According to ωB97M-V//ωB97X-D3(BJ), gaseous Ta(NH2)2 (name: diamidotantalum) has an electronic energy of the quartet relative to the doublet of 0.37 eV.